Within DFT (LDA), an ultrathin sheet of moly disulfide (MoS₂) (in the unit cell of MoSe₂) is found to have a calculated bandgap energy of 0.9 eV.
trigonal ReS₃TeW (P3m1, no. 156) was studied in PET-OMat-S (machine-learned potential) (remark: doubtful: it includes the strain energy of another functional's geometry), where its E_form equals -0.3 eV per atom.
hexagonal Ta₃V₇Ge₆ (tantalum vanadium germanide) (P-62m, no. 189) (+4.5% isotropic strain within the (10-10) plane) was studied in SevenNet-0 (machine-learned potential), where its V/N equals 16 Å³ per atom.
monoclinic InGaAl₂Se₆ (indium gallium aluminum selenide) (Pm, no. 6) was studied in DFT (PBEsol), where its lattice parameter a equals 6.133 angstrom, its lattice parameter b equals 3.834 angstrom, its c-axis lattice parameter equals 10.99 angstrom, its density equals 4.577 g/cc, its mean nearest-neighbor separation equals 2.399 angstrom and its β angle of the conventional unit cell equals 90.16 deg.
BaZnOSe (Pm) (-3% biaxial strain in the (001) plane) was studied in PW91, where its calculated minimum direct energy gap equals 0.827 eV.
Within PET-OMat-S (machine-learned potential), monoclinic Ge₈S₃Se₅ (C2/m, no. 12) (at a pressure of 1.5 GPa) is found to have a V/N of 21 Å³ per atom.
monoclinic CoGePtSi (Pm, no. 6) was studied in PET-OMat-S (machine-learned potential), where its compression modulus equals 164 GPa.
Within EAM (force field), ZrWCu6 (Pmm2) (remark: without LO-TO splitting) is found to have a highest-frequency Γ mode without LO–TO splitting of 284 cm^-1.
Within DFT (PBEsol), trigonal Se₂Sn₃Te (P-3m1, no. 164) (remark: doubtful) is found to have an elastic stiffness constant C44 of 51.61 GPa, a Poisson's ratio νH in the Hill approximation of 0.251, a longitudinal sound velocity vl (polycrystalline) of 3.865 km s⁻¹, a transverse sound velocity vt of the polycrystalline aggregate of 2.229 km s⁻¹ and a θD from the mean sound velocity of 243.7 K.
Within revTPSS, monoclinic intermetallic Ag₇In₃ (C2, no. 5) is found to have a density of states within about 0.2 eV of the Fermi energy of 0.241 states/eV per atom.
In experiments on Si0.5Ge0.5 (alloy, amorphous), the optical gap is 1.45 eV (film, hydrogenated a-Si,Ge:H, about 50 at.% Ge, glow discharge, Tauc plot). Within GFN1-xTB (tight binding), orthorhombic GeSi (Pmma, no. 51) is found to have a calculated bandgap energy of 0.0 eV.
Within DFT (PBEsol), an ultrathin sheet of AgBr₄Sb is found to have an average electron effective mass of 0.41 mₑ.
Measurements on Ta2O5 (phase not stated) find a band gap of 4.0 eV (n-type). Within HSE06@PBE, Ta2O5 (Cmmm) (-3% biaxial strain in the (001) plane) is found to have a calculated bandgap energy of 4.0 eV.
Within r²SCAN+D3(BJ), a sheet of BiSbS3 is found to have a conduction band minimum below the vacuum level of 5.1 eV.
Within DFT (PBEsol), orthorhombic HfZrTi₂N₄ (hafnium zirconium titanium nitride) (Pmmm, no. 47) is found to have a lowest zone-center optical phonon frequency (negative if imaginary) of 119.1 cm^-1.
GeSi2O6 (C222) was studied in DFT (LDA), where its V/N equals 15 Å³ per atom.